hexagonal La2O3, Fe on the La site, ground-state configuration in each charge state; HSE06 (remark: the supercell may bias an open shell's anisotropy; not checked against measurements); change in defect formation energy at -1.5% volumetric strain under hydrostatic deformation, charge state +2, Fermi level at the VBM -10 meV; change in defect formation energy at +1.5% volumetric strain under hydrostatic deformation, charge state +2, Fermi level at the VBM -2 meV; change in defect formation energy at -2% biaxial strain in the (001) plane for charge state +2, with the Fermi level at the VBM -256 meV; change in defect formation energy at +2% biaxial strain in the (001) plane for charge state +2, with the Fermi level at the VBM 340 meV; formation energy at -1% strain under [100] uniaxial stress relative to the unstrained crystal, charge state +2, energetically most favourable orientation, Fermi level at the valence band maximum 13 meV; formation energy at +1% strain under [100] uniaxial stress relative to the unstrained crystal, charge state +2, energetically most favourable orientation, Fermi level at the valence band maximum 35 meV
B2 NiAl [Pm-3m], vacancy of Ni; GGA-PBEsol (remark: not checked against measurements); ΔEf at a hydrostatic volume change ΔV/V0 = -1.5% -53 meV; ΔEf at a hydrostatic volume change ΔV/V0 = +1.5% 47 meV; change in defect formation energy at -2% biaxial strain in the (001) plane -43 meV; change in defect formation energy at +2% biaxial strain in the (001) plane 56 meV; change in defect formation energy at -1% strain under uniaxial stress along [100] -6 meV; change in defect formation energy at +1% strain under uniaxial stress along [100] 8 meV
theta-CuAl2 [I4/mcm], Rh on the Cu site; GGA-PBEsol (remark: not checked against measurements); ΔEf at a hydrostatic volume change ΔV/V0 = -1.5% 32 meV; ΔEf at a hydrostatic volume change ΔV/V0 = +1.5% -28 meV; change in defect formation energy at -2% biaxial strain in the (001) plane 45 meV; change in defect formation energy at +2% biaxial strain in the (001) plane -42 meV; change in defect formation energy at -1% strain under uniaxial stress along [100] 7 meV; change in defect formation energy at +1% strain under uniaxial stress along [100] -8 meV
InP, As on the In site, ground-state configuration in each charge state; HSE06; change in defect formation energy at -1.5% volumetric strain under hydrostatic deformation, charge state +1, Fermi level at the VBM -20 meV; change in defect formation energy at +1.5% volumetric strain under hydrostatic deformation, charge state +1, Fermi level at the VBM 18 meV; change in defect formation energy at -2% biaxial strain in the (001) plane for charge state +1, with the Fermi level at the VBM 40 meV; change in defect formation energy at +2% biaxial strain in the (001) plane for charge state +1, with the Fermi level at the VBM 141 meV; ΔEf (q = +1, EF = E_VBM) at -1% strain under uniaxial stress along [110] 41 meV; ΔEf (q = +1, EF = E_VBM) at +1% strain under uniaxial stress along [110] 33 meV
baddeleyite (ZrO2), Pt on the Zr site, ground-state configuration in each charge state; HSE06 (remark: not checked against measurements); change in defect formation energy at -1.5% volumetric strain under hydrostatic deformation, charge state -2, Fermi level at the VBM 95 meV; change in defect formation energy at +1.5% volumetric strain under hydrostatic deformation, charge state -2, Fermi level at the VBM -89 meV; change in defect formation energy at -2% biaxial strain in the (001) plane for charge state -2, with the Fermi level at the VBM 561 meV; change in defect formation energy at +2% biaxial strain in the (001) plane for charge state -2, with the Fermi level at the VBM -386 meV; ΔEf (q = -2, EF = E_VBM) at -1% strain under uniaxial stress along [100] 68 meV; ΔEf (q = -2, EF = E_VBM) at +1% strain under uniaxial stress along [100] -79 meV
Ni, Mg at a substitutional site; RPBE (remark: this method missed its lab check); ΔEf at a hydrostatic volume change ΔV/V0 = -1.5% 82 meV; ΔEf at a hydrostatic volume change ΔV/V0 = +1.5% -82 meV; change in defect formation energy at -2% biaxial strain in the (111) plane 160 meV; change in defect formation energy at +2% biaxial strain in the (111) plane -152 meV; change in defect formation energy at -1% strain under uniaxial stress along [100] 15 meV; change in defect formation energy at +1% strain under uniaxial stress along [100] -16 meV
rock-salt ZrN, Ir on the Zr site; GGA-PBEsol (remark: a doubtful electronic state; not checked against measurements); ΔEf at a hydrostatic volume change ΔV/V0 = -1.5% -79 meV; ΔEf at a hydrostatic volume change ΔV/V0 = +1.5% 73 meV; change in defect formation energy at -1% strain under uniaxial stress along [100] -43 meV; change in defect formation energy at +1% strain under uniaxial stress along [100] 24 meV
zinc-blende SiGe [F-43m], S on Si's site, an ordered alloy, in its lowest form at each charge; HSE06 (remark: not checked against measurements); formation energy change ΔE_form of the defect in charge state 0 for a -1.5% hydrostatic change in cell volume 31 meV; formation energy change ΔE_form of the defect in charge state 0 for a +1.5% hydrostatic change in cell volume -35 meV; ΔE_form (-2% biaxial strain, (001) plane, q = 0) 6 meV; ΔE_form (+2% biaxial strain, (001) plane, q = 0) -103 meV; formation energy relative to the unstrained crystal at -1% strain under [110] uniaxial stress, defect charge 0 2 meV; formation energy relative to the unstrained crystal at +1% strain under [110] uniaxial stress, defect charge 0 -27 meV
rutile GeO2, Zr on the Ge site, ground-state configuration in each charge state; HSE06 (remark: not checked against measurements); formation energy change ΔE_form of the defect in charge state 0 for a -1.5% hydrostatic change in cell volume 252 meV; formation energy change ΔE_form of the defect in charge state 0 for a +1.5% hydrostatic change in cell volume -238 meV; ΔE_form (-2% biaxial strain, (001) plane, q = 0) 371 meV; ΔE_form (+2% biaxial strain, (001) plane, q = 0) -276 meV; formation energy relative to the unstrained crystal at -1% strain under [100] uniaxial stress, defect charge 0 44 meV; formation energy relative to the unstrained crystal at +1% strain under [100] uniaxial stress, defect charge 0 -45 meV
InGaZnO4 [P2/m], S on the O site, cation-ordered supercell, global-minimum configuration found per charge state; HSE06 (remark: not checked against measurements); formation energy change ΔE_form of the defect in charge state 0 for a -1.5% hydrostatic change in cell volume 236 meV; formation energy change ΔE_form of the defect in charge state 0 for a +1.5% hydrostatic change in cell volume -226 meV; ΔE_form (-2% biaxial strain, (001) plane, q = 0) 28 meV; ΔE_form (+2% biaxial strain, (001) plane, q = 0) -20 meV; formation energy relative to the unstrained crystal at -1% strain under [100] uniaxial stress, defect charge 0 6 meV; formation energy relative to the unstrained crystal at +1% strain under [100] uniaxial stress, defect charge 0 -7 meV
HfO2 [Pca21], Mg on Hf's site next to a vacancy of O, in its lowest form at each charge; HSE06 (remark: not checked against measurements); change in defect formation energy at -1.5% volumetric strain under hydrostatic deformation, charge state -2, Fermi level at the VBM -18 meV; change in defect formation energy at +1.5% volumetric strain under hydrostatic deformation, charge state -2, Fermi level at the VBM 15 meV; change in defect formation energy at -2% biaxial strain in the (001) plane for charge state -2, with the Fermi level at the VBM -126 meV; change in defect formation energy at +2% biaxial strain in the (001) plane for charge state -2, with the Fermi level at the VBM 1 meV; ΔEf (q = -2, EF = E_VBM) at -1% strain under uniaxial stress along [100] -46 meV; ΔEf (q = -2, EF = E_VBM) at +1% strain under uniaxial stress along [100] 38 meV
zinc-blende ZnS, defect pair of an interstitial H atom and Cl on the S site, ground-state configuration in each charge state; HSE06 (remark: not checked against measurements); formation energy change ΔE_form of the defect in charge state 0 for a -1.5% hydrostatic change in cell volume 63 meV; formation energy change ΔE_form of the defect in charge state 0 for a +1.5% hydrostatic change in cell volume -65 meV; strain-induced change in formation energy of the defect in charge state 0, most favourable orientation, (001) biaxial strain of -2% -37 meV; strain-induced change in formation energy of the defect in charge state 0, most favourable orientation, (001) biaxial strain of +2% -117 meV; strain-induced shift in formation energy for the lowest-energy defect orientation, uniaxial stress along [110], -1% strain, q = 0 -39 meV; strain-induced shift in formation energy for the lowest-energy defect orientation, uniaxial stress along [110], +1% strain, q = 0 -34 meV
sinoite (Si2N2O), O vacancy, ground-state configuration in each charge state; HSE06 (remark: not checked against measurements); formation energy change ΔE_form of the defect in charge state 0 for a -1.5% hydrostatic change in cell volume -122 meV; formation energy change ΔE_form of the defect in charge state 0 for a +1.5% hydrostatic change in cell volume 122 meV; ΔE_form (-2% biaxial strain, (001) plane, q = 0) -453 meV; ΔE_form (+2% biaxial strain, (001) plane, q = 0) 403 meV; formation energy relative to the unstrained crystal at -1% strain under [100] uniaxial stress, defect charge 0 -166 meV; formation energy relative to the unstrained crystal at +1% strain under [100] uniaxial stress, defect charge 0 154 meV
ZnSe, interstitial H atom, ground-state configuration in each charge state; HSE06 (remark: not checked against measurements); change in defect formation energy at -1.5% volumetric strain under hydrostatic deformation, charge state -1, Fermi level at the VBM 21 meV; change in defect formation energy at +1.5% volumetric strain under hydrostatic deformation, charge state -1, Fermi level at the VBM -26 meV; formation energy shift for q = -1 at EF = EV under -2% in-plane biaxial strain on (001), energetically preferred orientation -43 meV; formation energy shift for q = -1 at EF = EV under +2% in-plane biaxial strain on (001), energetically preferred orientation -128 meV; formation energy at -1% strain under [110] uniaxial stress relative to the unstrained crystal, charge state -1, energetically most favourable orientation, Fermi level at the valence band maximum -55 meV; formation energy at +1% strain under [110] uniaxial stress relative to the unstrained crystal, charge state -1, energetically most favourable orientation, Fermi level at the valence band maximum -41 meV
cubic diamond (C), Si at a substitutional site, ground-state configuration in each charge state; HSE06; formation energy change ΔE_form of the defect in charge state 0 for a -1.5% hydrostatic change in cell volume 394 meV; formation energy change ΔE_form of the defect in charge state 0 for a +1.5% hydrostatic change in cell volume -385 meV; ΔE_form (-2% biaxial strain, (001) plane, q = 0) 927 meV; ΔE_form (+2% biaxial strain, (001) plane, q = 0) -900 meV; formation energy relative to the unstrained crystal at -1% strain under [110] uniaxial stress, defect charge 0 227 meV; formation energy relative to the unstrained crystal at +1% strain under [110] uniaxial stress, defect charge 0 -225 meV
AlN, defect pair of the Al vacancy and Hf on the Al site, ground-state configuration in each charge state; HSE06 (remark: not checked against measurements); formation energy change ΔE_form of the defect in charge state 0 for a -1.5% hydrostatic change in cell volume 190 meV; formation energy change ΔE_form of the defect in charge state 0 for a +1.5% hydrostatic change in cell volume -199 meV; ΔE_form (-2% biaxial strain, (001) plane, q = 0) 631 meV; ΔE_form (+2% biaxial strain, (001) plane, q = 0) -752 meV; strain-induced shift in formation energy for the lowest-energy defect orientation, uniaxial stress along [100], -1% strain, q = 0 116 meV; strain-induced shift in formation energy for the lowest-energy defect orientation, uniaxial stress along [100], +1% strain, q = 0 -138 meV
4H-SiC, Cd on the Si site, ground-state configuration in each charge state; HSE06 (remark: not checked against measurements); change in defect formation energy at -1.5% volumetric strain under hydrostatic deformation, charge state -1, Fermi level at the VBM 237 meV; change in defect formation energy at +1.5% volumetric strain under hydrostatic deformation, charge state -1, Fermi level at the VBM -232 meV; change in defect formation energy at -2% biaxial strain in the (001) plane for charge state -1, with the Fermi level at the VBM 410 meV; change in defect formation energy at +2% biaxial strain in the (001) plane for charge state -1, with the Fermi level at the VBM -610 meV; formation energy at -1% strain under [100] uniaxial stress relative to the unstrained crystal, charge state -1, energetically most favourable orientation, Fermi level at the valence band maximum 1 meV; formation energy at +1% strain under [100] uniaxial stress relative to the unstrained crystal, charge state -1, energetically most favourable orientation, Fermi level at the valence band maximum -176 meV
beta-Si3N4, defect pair of C on the Si site and B on the Si site, ground-state configuration in each charge state; HSE06 (remark: the supercell may bias an open shell's anisotropy; not checked against measurements); change in defect formation energy at -1.5% volumetric strain under hydrostatic deformation, charge state +1, Fermi level at the VBM -259 meV; change in defect formation energy at +1.5% volumetric strain under hydrostatic deformation, charge state +1, Fermi level at the VBM 240 meV; change in defect formation energy at -2% biaxial strain in the (001) plane for charge state +1, with the Fermi level at the VBM -180 meV; change in defect formation energy at +2% biaxial strain in the (001) plane for charge state +1, with the Fermi level at the VBM 14 meV; formation energy at -1% strain under [100] uniaxial stress relative to the unstrained crystal, charge state +1, energetically most favourable orientation, Fermi level at the valence band maximum -93 meV; formation energy at +1% strain under [100] uniaxial stress relative to the unstrained crystal, charge state +1, energetically most favourable orientation, Fermi level at the valence band maximum -41 meV
Nb, Zn at a substitutional site; GGA-PBEsol (remark: this method makes the host too soft in shear; this method missed its lab check); ΔEf at a hydrostatic volume change ΔV/V0 = -1.5% -64 meV; ΔEf at a hydrostatic volume change ΔV/V0 = +1.5% 58 meV; change in defect formation energy at -2% biaxial strain in the (110) plane -59 meV; change in defect formation energy at +2% biaxial strain in the (110) plane 42 meV; change in defect formation energy at -1% strain under uniaxial stress along [100] -17 meV; change in defect formation energy at +1% strain under uniaxial stress along [100] 8 meV
α-Al2O3 [R-3c], defect pair of an interstitial H atom and the Al vacancy, ground-state configuration in each charge state; HSE06 (remark: not checked against measurements); change in defect formation energy at -1.5% volumetric strain under hydrostatic deformation, charge state -2, Fermi level at the VBM 100 meV; change in defect formation energy at +1.5% volumetric strain under hydrostatic deformation, charge state -2, Fermi level at the VBM -113 meV; change in defect formation energy at -2% biaxial strain in the (001) plane for charge state -2, with the Fermi level at the VBM -42 meV; change in defect formation energy at +2% biaxial strain in the (001) plane for charge state -2, with the Fermi level at the VBM -524 meV; formation energy at -1% strain under [100] uniaxial stress relative to the unstrained crystal, charge state -2, energetically most favourable orientation, Fermi level at the valence band maximum -31 meV; formation energy at +1% strain under [100] uniaxial stress relative to the unstrained crystal, charge state -2, energetically most favourable orientation, Fermi level at the valence band maximum -108 meV
HfSiO4 [I4_1/amd], defect pair of an interstitial H atom and the Si vacancy, ground-state configuration in each charge state; HSE06 (remark: not checked against measurements); change in defect formation energy at -1.5% volumetric strain under hydrostatic deformation, charge state -3, Fermi level at the VBM 194 meV; change in defect formation energy at +1.5% volumetric strain under hydrostatic deformation, charge state -3, Fermi level at the VBM -226 meV; change in defect formation energy at -2% biaxial strain in the (001) plane for charge state -3, with the Fermi level at the VBM 206 meV; change in defect formation energy at +2% biaxial strain in the (001) plane for charge state -3, with the Fermi level at the VBM -338 meV; formation energy at -1% strain under [100] uniaxial stress relative to the unstrained crystal, charge state -3, energetically most favourable orientation, Fermi level at the valence band maximum 42 meV; formation energy at +1% strain under [100] uniaxial stress relative to the unstrained crystal, charge state -3, energetically most favourable orientation, Fermi level at the valence band maximum -81 meV
zircon (ZrSiO4), N on the O site, ground-state configuration in each charge state; HSE06 (remark: not checked against measurements); change in defect formation energy at -1.5% volumetric strain under hydrostatic deformation, charge state -1, Fermi level at the VBM 71 meV; change in defect formation energy at +1.5% volumetric strain under hydrostatic deformation, charge state -1, Fermi level at the VBM -73 meV; change in defect formation energy at -2% biaxial strain in the (001) plane for charge state -1, with the Fermi level at the VBM 93 meV; change in defect formation energy at +2% biaxial strain in the (001) plane for charge state -1, with the Fermi level at the VBM -100 meV; formation energy at -1% strain under [100] uniaxial stress relative to the unstrained crystal, charge state -1, energetically most favourable orientation, Fermi level at the valence band maximum 20 meV; formation energy at +1% strain under [100] uniaxial stress relative to the unstrained crystal, charge state -1, energetically most favourable orientation, Fermi level at the valence band maximum -24 meV
hcp Co [P6_3/mmc], Y at a substitutional site; RPBE (remark: this method missed its lab check); ΔEf at a hydrostatic volume change ΔV/V0 = -1.5% 268 meV; ΔEf at a hydrostatic volume change ΔV/V0 = +1.5% -264 meV; change in defect formation energy at -2% biaxial strain in the (001) plane 454 meV; change in defect formation energy at +2% biaxial strain in the (001) plane -465 meV; change in defect formation energy at -1% strain under uniaxial stress along [100] 64 meV; change in defect formation energy at +1% strain under uniaxial stress along [100] -64 meV
Rh, Si at a substitutional site; GGA-PBEsol (remark: this method missed its lab check); ΔEf at a hydrostatic volume change ΔV/V0 = -1.5% -43 meV; ΔEf at a hydrostatic volume change ΔV/V0 = +1.5% 39 meV; change in defect formation energy at -2% biaxial strain in the (111) plane -115 meV; change in defect formation energy at +2% biaxial strain in the (111) plane 44 meV; change in defect formation energy at -1% strain under uniaxial stress along [100] -16 meV; change in defect formation energy at +1% strain under uniaxial stress along [100] 5 meV
GaN, defect pair of an interstitial H atom and the Ga vacancy, ground-state configuration in each charge state; HSE06 (remark: not checked against measurements); change in defect formation energy at -1.5% volumetric strain under hydrostatic deformation, charge state -2, Fermi level at the VBM 39 meV; change in defect formation energy at +1.5% volumetric strain under hydrostatic deformation, charge state -2, Fermi level at the VBM -56 meV; change in defect formation energy at -2% biaxial strain in the (001) plane for charge state -2, with the Fermi level at the VBM -105 meV; change in defect formation energy at +2% biaxial strain in the (001) plane for charge state -2, with the Fermi level at the VBM -327 meV; formation energy at -1% strain under [100] uniaxial stress relative to the unstrained crystal, charge state -2, energetically most favourable orientation, Fermi level at the valence band maximum -91 meV; formation energy at +1% strain under [100] uniaxial stress relative to the unstrained crystal, charge state -2, energetically most favourable orientation, Fermi level at the valence band maximum -86 meV
beta-Ga2O3 [C2/m], Si on the Ga site, ground-state configuration in each charge state; HSE06 (remark: not checked against measurements); change in defect formation energy at -1.5% volumetric strain under hydrostatic deformation, charge state +1, Fermi level at the VBM -77 meV; change in defect formation energy at +1.5% volumetric strain under hydrostatic deformation, charge state +1, Fermi level at the VBM 73 meV; change in defect formation energy at -2% biaxial strain in the (001) plane for charge state +1, with the Fermi level at the VBM -116 meV; change in defect formation energy at +2% biaxial strain in the (001) plane for charge state +1, with the Fermi level at the VBM 212 meV; ΔEf (q = +1, EF = E_VBM) at -1% strain under uniaxial stress along [100] -3 meV; ΔEf (q = +1, EF = E_VBM) at +1% strain under uniaxial stress along [100] 3 meV
bcc Ta, In at a substitutional site; GGA-PBEsol (remark: this method missed its lab check); ΔEf at a hydrostatic volume change ΔV/V0 = -1.5% 55 meV; ΔEf at a hydrostatic volume change ΔV/V0 = +1.5% -57 meV; change in defect formation energy at -2% biaxial strain in the (110) plane 65 meV; change in defect formation energy at +2% biaxial strain in the (110) plane -73 meV; change in defect formation energy at -1% strain under uniaxial stress along [100] 8 meV; change in defect formation energy at +1% strain under uniaxial stress along [100] -12 meV
Si, defect pair of an interstitial N atom and an interstitial C atom, ground-state configuration in each charge state; HSE06; formation energy change ΔE_form of the defect in charge state 0 for a -1.5% hydrostatic change in cell volume 157 meV; formation energy change ΔE_form of the defect in charge state 0 for a +1.5% hydrostatic change in cell volume -151 meV; strain-induced change in formation energy of the defect in charge state 0, most favourable orientation, (001) biaxial strain of -2% -106 meV; strain-induced change in formation energy of the defect in charge state 0, most favourable orientation, (001) biaxial strain of +2% -436 meV; strain-induced shift in formation energy for the lowest-energy defect orientation, uniaxial stress along [110], -1% strain, q = 0 -40 meV; strain-induced shift in formation energy for the lowest-energy defect orientation, uniaxial stress along [110], +1% strain, q = 0 -172 meV
GaAs, Li on the Ga site, ground-state configuration in each charge state; HSE06; change in defect formation energy at -1.5% volumetric strain under hydrostatic deformation, charge state -2, Fermi level at the VBM -4 meV; change in defect formation energy at +1.5% volumetric strain under hydrostatic deformation, charge state -2, Fermi level at the VBM -3 meV; change in defect formation energy at -2% biaxial strain in the (001) plane for charge state -2, with the Fermi level at the VBM -187 meV; change in defect formation energy at +2% biaxial strain in the (001) plane for charge state -2, with the Fermi level at the VBM -297 meV; ΔEf (q = -2, EF = E_VBM) at -1% strain under uniaxial stress along [110] -122 meV; ΔEf (q = -2, EF = E_VBM) at +1% strain under uniaxial stress along [110] -71 meV
α-quartz SiO2 [P3221], P on Si's site next to a vacancy of O, in its lowest form at each charge; HSE06 (remark: not checked against measurements); change in defect formation energy at -1.5% volumetric strain under hydrostatic deformation, charge state +1, Fermi level at the VBM -85 meV; change in defect formation energy at +1.5% volumetric strain under hydrostatic deformation, charge state +1, Fermi level at the VBM 96 meV; change in defect formation energy at -2% biaxial strain in the (001) plane for charge state +1, with the Fermi level at the VBM -198 meV; change in defect formation energy at +2% biaxial strain in the (001) plane for charge state +1, with the Fermi level at the VBM 273 meV; formation energy at -1% strain under [100] uniaxial stress relative to the unstrained crystal, charge state +1, energetically most favourable orientation, Fermi level at the valence band maximum -90 meV; formation energy at +1% strain under [100] uniaxial stress relative to the unstrained crystal, charge state +1, energetically most favourable orientation, Fermi level at the valence band maximum 35 meV
B2 RuAl [Pm-3m], Zn on Ru's site; GGA-PBEsol (remark: not checked against measurements); ΔEf at a hydrostatic volume change ΔV/V0 = -1.5% 32 meV; ΔEf at a hydrostatic volume change ΔV/V0 = +1.5% -36 meV; change in defect formation energy at -2% biaxial strain in the (001) plane 21 meV; change in defect formation energy at +2% biaxial strain in the (001) plane -66 meV; change in defect formation energy at -1% strain under uniaxial stress along [100] 6 meV; change in defect formation energy at +1% strain under uniaxial stress along [100] -10 meV
MgO [Fm-3m], Na on Mg's site next to a vacancy of O, in its lowest form at each charge; HSE06 (remark: not checked against measurements); change in defect formation energy at -1.5% volumetric strain under hydrostatic deformation, charge state -1, Fermi level at the VBM 117 meV; change in defect formation energy at +1.5% volumetric strain under hydrostatic deformation, charge state -1, Fermi level at the VBM -121 meV; formation energy shift for q = -1 at EF = EV under -2% in-plane biaxial strain on (001), energetically preferred orientation 121 meV; formation energy shift for q = -1 at EF = EV under +2% in-plane biaxial strain on (001), energetically preferred orientation -312 meV; formation energy at -1% strain under [110] uniaxial stress relative to the unstrained crystal, charge state -1, energetically most favourable orientation, Fermi level at the valence band maximum 11 meV; formation energy at +1% strain under [110] uniaxial stress relative to the unstrained crystal, charge state -1, energetically most favourable orientation, Fermi level at the valence band maximum -112 meV